Simulation summary

ordered Zr0.5Ti0.5N in P2/m, point defect B_N (next to 2 Ti and 4 Zr), 1 of 16 replaced / DFT-PBEsol / substitution energy 2.7 eV
C15 HfZn2, point defect Ti_Hf, 1 of 8 replaced / PW91 (remark: doubtful: it includes the strain energy of another functional's geometry) / substitution energy 0.1 eV
Y2AsBr3 in P4/mmm, point defect Sn_As, 1 of 4 replaced / SCAN (remark: doubtful: it includes the strain energy of another functional's geometry) / substitution energy 1.4 eV
ordered Hg0.5Zn0.5Te in P3m1, point defect Cl_Te (next to 1 Hg and 3 Zn), 1 of 18 replaced / DFT-PBEsol (remark: doubtful) / substitution energy 0.3 eV
ordered Mg0.5Zn0.5S0.5Se0.5 in P3m1, point defect Sb_S (next to 4 Zn), 1 of 12 replaced / PBE+D3(BJ) (remark: doubtful: it includes the strain energy of another functional's geometry) / substitution energy 3.2 eV
In5AlN6 in P3m1, point defect S_N (site 6 of 6), 1 of 18 replaced / DFT-r2SCAN (remark: doubtful: it includes the strain energy of another functional's geometry) / substitution energy 0.0 eV
NbMoS2Se2 in P-6m2, point defect Sb_Mo, 1 of 4 replaced / MACE-MPA-0 (machine-learned potential) (remark: doubtful: it includes the strain energy of another functional's geometry) / substitution energy 3.9 eV
B2NP in Cm, S substituting for N (site 2 of 3), 1 in 6 / MACE-MPA-0 (machine-learned potential) / substitution energy 1.2 eV
NbSi3C4 in P3m1, point defect P_C (site 2 of 4), 1 of 16 replaced / LAK (remark: doubtful: it includes the strain energy of another functional's geometry) / substitution energy 1.0 eV
TaVC in P3m1, O substituting for C, 1 in 9 / DFT-PBE / substitution energy -1.9 eV
ordered Sn0.375Si0.625 in R3m, point defect In_Sn (site 1 of 3), 1 of 12 replaced / DFT-PBE / substitution energy 0.5 eV
Ga4AsP3 in P-43m, Sb substituting for As, 1 in 4 / DFT-PBEsol / substitution energy 0.8 eV
magnesium tantalate in P4_2/mnm, point defect Hf_Ta, 1 of 8 replaced / PET-MAD-S 1.6+D3(BJ) (machine-learned potential) / substitution energy 0.3 eV
TiV3O8 in Cmmm, point defect P_O (site 3 of 3), 1 of 16 replaced / DFT-r2SCAN (remark: doubtful) / substitution energy 5.5 eV
roquesite (copper indium sulfide), point defect Zn_Cu, 1 of 8 replaced / PBEsol+D3 (remark: doubtful: it includes the strain energy of another functional's geometry) / substitution energy 0.1 eV
ordered Sn0.25Ge0.75 in P3m1, point defect Al_Ge (site 3 of 9), 1 of 27 replaced / DFT-PBE (remark: doubtful: it includes the strain energy of another functional's geometry) / substitution energy 0.0 eV
Hg2Zn4Se3Te3 in P3m1, Sb substituting for Te (site 2 of 3), 1 in 9 / DFT-PBEsol / substitution energy 1.0 eV
ordered MgSn0.25Si0.75N2 in C2, point defect Al_Si (site 2 of 2), 1 of 6 replaced / MACE-MPA-0+D3(BJ) (machine-learned potential) / substitution energy 1.1 eV
IrPtSi2 in Pmn2_1, point defect As_Si (site 1 of 2), 1 of 16 replaced / SevenNet-l3i5 (machine-learned potential) / substitution energy 0.9 eV
ordered Ge1.5Si1.5N4 in P-6, point defect C_N (next to 3 Ge), 1 of 16 replaced / DFT-PBEsol / substitution energy 2.9 eV
hexagonal pentamolybdenum trisilicide, point defect Nb_Mo (15-fold site), 1 of 20 replaced / DFT-PBE / substitution energy -0.7 eV
TaNbN in P3m1, point defect W_Ta, 1 of 9 replaced / DFT-PBE (remark: doubtful: it includes the strain energy of another functional's geometry) / substitution energy 1.4 eV
ordered Hg0.4Zn0.6S in Cm, point defect As_S (site 2 of 5), 1 of 15 replaced / DFT-PBE (remark: doubtful: it includes the strain energy of another functional's geometry) / substitution energy 2.2 eV
In4Ga2PAs5 in P3m1, point defect Sn_As (site 2 of 5), 1 of 15 replaced / MACE-MPA-0 (machine-learned potential) / substitution energy 1.0 eV
TiSn2S6 in P-3m1, vanadium incorporated on the titanium sublattice, 1 of 4 replaced / vdW-DF2 (remark: doubtful: it includes the strain energy of another functional's geometry) / substitution energy 1.9 eV
ordered Ga0.6Al0.4N in I-4m2, point defect Si_Ga (site 2 of 2), 1 of 15 replaced / PW91 (remark: doubtful: it includes the strain energy of another functional's geometry) / substitution energy -0.1 eV
zinc metasilicate in C2/m, point defect N_O (next to 2 Si and 1 Zn), 1 of 18 replaced / DFT-PBE / substitution energy 4.3 eV
BaSi6N8O in Cm, point defect Al_Si (next to 3 N and 1 O), 1 of 12 replaced / DFT (LDA) (remark: doubtful: it includes the strain energy of another functional's geometry) / substitution energy 1.7 eV
sinoite (disilicon dinitride oxide), point defect Ga_Si, 1 of 12 replaced / DFT-PBE / substitution energy 4.1 eV
Co3NiSi8 in P-1, point defect As_Si (next to 2 Co and 2 Ni), 1 of 24 replaced / MACE-MPA-0 (machine-learned potential) / substitution energy 1.0 eV
titanium monosilicide in Cmmm, point defect Sb_Si, 1 of 16 replaced / DFT-r2SCAN / substitution energy 1.0 eV
YSi2 in P6/mmm, In substituting for Si, 1 in 16 / DFT-PBEsol / substitution energy 0.6 eV